Q: What does r²SCAN+rVV10 give for the band of the Hf-O stretch of OH bonded to three Hf (the lower in wavenumber of 2 such; one mode per cell) at the reacting site before the step O-H* + O-HfCl3* → (O)2HfCl2* + HCl (earlier: HfCl4 binds at O-H and loses Cl as HCl; one surface proton had also moved) on hydroxylated (001) surface of monoclinic HfO2 with 7.6 bridging OH groups per nm² (1.1 nm² cell) (remark: such values missed their lab check in r2SCAN+rVV10; less sure, as it couples to atoms that were held)?
A: The harmonic vibrational frequency is 413 cm^-1 and the harmonic vibrational frequency upon H-to-D isotopic substitution is 384 cm^-1.

Q: What does rev-vdW-DF2 give for the band of the C-H stretch of CH bonded to two C and Hf (10 modes per cell) at the reacting site before the step O-Hf(C5H5)2Cl* + H2O → O-Hf(C5H5)2(OH)* + HCl (earlier: HfCp2Cl2 binds at O-H and loses Cl as HCl) on α-cristobalite SiO2(101) with 4.9 single silanols per nm² (1.6 nm² cell) (remark: such values missed their lab check in r2SCAN+rVV10)?
A: The intensity-weighted average harmonic wavenumber is 3147 cm^-1.